Simulation summary

Q: What does r²SCAN give for IrGa6TeSe in P-62c, no. 190?
A: The formation energy is -0.13 eV per atom.